DFT results

Within hybrid DFT (HSE06), interstitial carbon (C_i) in zinc-blende Si0.5Ge0.5 (an ordered alloy, charge -1, spin 1/2, about Cs symmetry, nucleus: Si with 1 C at 1.78 Å and 3 Ge at 2.37 to 2.51 Å, 2.79 Å from the atom with the most spin) (remark: the isotropic part lacks core polarization) is found to have an isotropic ²⁹Si hyperfine coupling a of -47.4 MHz and an axial ²⁹Si hyperfine coupling b (A∥ = a + 2b) of -0.85 MHz.